Computed values

formula & functional & remark & log10 of the upper-bound bimolecular rate constant in cm³/(molecule·s) at 100 °C (high-pressure limit) & log10 of the upper-bound bimolecular rate constant in cm³/(molecule·s) at 200 °C (high-pressure limit) & log10 of the upper-bound bimolecular rate constant in cm³/(molecule·s) at 300 °C (high-pressure limit) & log10 of the upper-bound bimolecular rate constant in cm³/(molecule·s) at 400 °C (high-pressure limit) \\
\hline
the gas-phase ligand exchange InF3 + TiCl4 → InClF2 + TiCl3F & collision theory for hard spheres 5 Å across & not checked against measurements; no saddle was found, and the real rate may be far lower; one step's saddle wasn't found in DFT; the pair may be trapped as a complex & -9.6 & -9.6 & -9.5 & -9.5 \\